(010)-oriented La2B8O15 surface (P2/c, no. 13) by DFT-r2SCAN → surface energy 1.00 J/m²